Simulation summary

Formula & Symmetry & System & experiment & Method & Remark & Result \\
\hline
monoclinic CdCs$_{2}$I$_{4}$ & P2$_{1}$/m, monoclinic & aluminum substitutional on cadmium, substitution level 1/4 & - & r²SCAN+D4 & doubtful: it includes the strain energy of another functional's geometry & ΔE$_{sub}$ 1.24 eV \\
Y2ScTe2 & P4/mbm & Hf substituting for Y, 1 in 12 & - & r²SCAN+SOC & - & electronic density of states near the Fermi level (within about 0.4 eV) 0.841 states/eV per atom \\
scheelite-type MoCaO$_{4}$ & - & erbium substitutional on calcium, substitution level 1/4 & - & DFT (PBEsol) & - & lattice parameter a 5.194 Å; lattice parameter c 11.24 Å; mean dopant–neighbour distance over the 8 closest atoms 2.389 Å; relative change in volume per atom -0.970 % \\
monoclinic SnIn$_{2}$Au$_{3}$(010) surface & P2$_{1}$/m, monoclinic & thickness t = 3.8 Å & - & r2SCAN meta-GGA & doubtful & electronic density of states near the Fermi level (within about 0.2 eV) 0.458 states/eV per atom \\
cubic InRhRuTi(110) surface & F$\bar{4}$3m, cubic & thickness t = 4.4 Å & - & HSE06 hybrid DFT & doubtful: it includes the strain energy of another functional's geometry & surface energy γ 1.93 J m-2 \\
tetragonal VTaGe & P4/nmm, tetragonal & - & - & PET-OMat-S (machine-learned potential) & - & Voigt–Reuss–Hill shear modulus 46.02 GPa; isotropic Young's modulus in the Voigt–Reuss–Hill (VRH) scheme 127.5 GPa; elastic stiffness c11 215.8 GPa; elastic stiffness c12 213.4 GPa; elastic stiffness c13 118.5 GPa; elastic stiffness c33 341.4 GPa \\
tetragonal Pd$_{2}$Mg$_{4}$Ca & P4$_{2}$/mnm, tetragonal & cadmium substitutional on magnesium, substitution level 1/16 & - & optB88-vdW & - & electronic density of states near the Fermi level (within about 0.4 eV) 0.412 states/eV per atom \\
B4P2AsSb & Cm & (010) surface, 5.0 Å film & - & PET-MAD-S 1.6 (machine-learned potential) & - & surface energy γ 1.51 J m-2 \\
tetragonal Nb$_{5}$Te$_{4}$(101) surface & I4/m, tetragonal & thickness t = 3.4 Å & - & r2SCAN meta-GGA & - & electronic density of states near the Fermi level (within about 0.2 eV) 0.547 states/eV per atom \\
rhombohedral ordered Cd$_{0.25}$Zn$_{0.75}$Te(11$\bar{2}$0) surface & R3m, rhombohedral & thickness t = 10.9 Å & - & HSE06 hybrid DFT & - & surface energy γ 0.24 J m-2 \\
Ni2Mn3O8 & C2/m & Fe substituting for Ni, 1 in 8 & - & HISS & - & computed energy separation between the highest filled and lowest empty states 2.332 eV; net spin magnetic moment per cell 18 Bohr magnetons; largest atomic spin magnetic moment 3.538 Bohr magnetons \\
cubic GaSb & - & tantalum substitutional on gallium, doped with 6.25% tantalum & - & MS0 & - & computed energy separation between the highest filled and lowest empty states 0.000 eV \\
tetragonal NiCr$_{4}$V$_{5}$(101) surface & P4/mmm, tetragonal & thickness t = 8.5 Å & - & DFT (PBEsol) & - & E$_{vac}$ − E$_{F}$ 3.83 eV \\
orthorhombic Au$_{2}$Cu$_{4}$Co$_{2}$Ru & Immm, orthorhombic & - & - & r2SCAN meta-GGA & - & density ρ 12.06 g/cc; mean NN distance 2.569 Å; lattice parameter a 3.729 Å; b lattice parameter 7.884 Å; lattice parameter c 8.119 Å; mean interatomic distance between gold and its 12 nearest neighbouring atoms 2.682 Å \\
rhombohedral PtCoGe$_{4}$ & R$\bar{3}$m, rhombohedral & gallium substitutional on platinum, substitution level 1/4 & - & r2SCAN meta-GGA & - & ΔE$_{sub}$ 1.94 eV \\
triclinic Bi$_{3}$SbS$_{2}$Te$_{4}$ & P1, triclinic & neutral hydrogen interstitial defect, 30-atom host supercell, chemical potentials taken from the elemental phases & - & rVV10 & - & defect formation enthalpy ΔH$_{f}$ 0.68 eV \\
trigonal CuRh$_{2}$ & P$\bar{3}$m1, trigonal & neutral copper vacancy, 27-site supercell & - & r²SCAN+D3(BJ) & - & electronic density of states near the Fermi level (within about 0.4 eV) 1.184 states/eV per atom \\
K2TeBr4I2 & C2/m & (001) surface, 19.3 Å film & - & vdW-DF-cx & doubtful: it includes the strain energy of another functional's geometry & surface energy γ 0.14 J m-2 \\
rhombohedral AcCsSSe & R3m, rhombohedral & neutral hydrogen interstitial defect, 28-site supercell & - & r2SCAN meta-GGA & - & largest atomic spin magnetic moment 0.201 Bohr magnetons \\
GaAl3Sb4 & Amm2 & neutral Sb vacancy (next to 2 Al and 2 Ga), 32-atom cell & - & DFT (PBEsol) & - & computed energy separation between the highest filled and lowest empty states 0.000 eV \\
vysotskite (PdS) & - & magnesium substitutional on palladium (site 2 of 3), substitution level 1/16 & undoped PdS (P42/m): band gap = 1.6 eV & HSE06 hybrid DFT & - & computed widest band gap in the vicinity of the Fermi level 1.026 eV; computed energy separation between the highest filled and lowest empty states 1.026 eV \\
Zn8S3Se4Te & P3m1 & In substituting for Zn (site 2 of 8), 1 in 24 & - & PET-OMAD-S (machine-learned potential) & - & ΔE$_{sub}$ 0.99 eV \\
orthorhombic Ni$_{2}$Co$_{4}$TaTi & Pmm2, orthorhombic & - & - & DFT (PBEsol) & - & magnetization M 0.29 μB/atom \\
Hf7TiC8 & C2/m & Sc substituting for Hf (site 4 of 4), 1 in 14 & - & r2SCAN meta-GGA & - & electronic density of states near the Fermi level (within about 0.4 eV) 0.151 states/eV per atom \\